O vacancy with added NH near the a-HfO2/a-In2O3 interface, 0.6 Å into the amorphous In2O3 from interface 1; HISS (remark: one site in one model; a metastable level in HSE06; the same calculation in HSE06 missed its lab check); +1/0 trap level above the valence band edge of amorphous In2O3 1.36 eV